Computed values

When an inhibitor layer of butanethiol (bound by BuSH + OH* → C4H9S* + H2O) on OH-terminated wz-CoO(0001), 5.7 bridge-bonded OH per nm², a model for cobalt's native oxide (1.40 nm² surface unit cell, packing density 0.7 molecules/nm²) is calculated with r2SCAN+rVV10, the ⟨d(S–Co)⟩ for bonds to the surface is 2.32 Å, the average total Bader charge of the largest chemisorbed fragment of a molecule is -0.51 e and the change in cell dipole moment relative to the uninhibited surface, positive with the positive end outward is 0.06 e Å.